HfF4(-111), reaction HfH3* + F* + H2(g) → HfH4* + HF(g) at a top Hf atom (originally bonded to 6 F), 1.78 nm² cell by RPBE//r2SCAN+rVV10 (remark: not checked against measurements) => reaction energy of the ligand's uptake 2.13 eV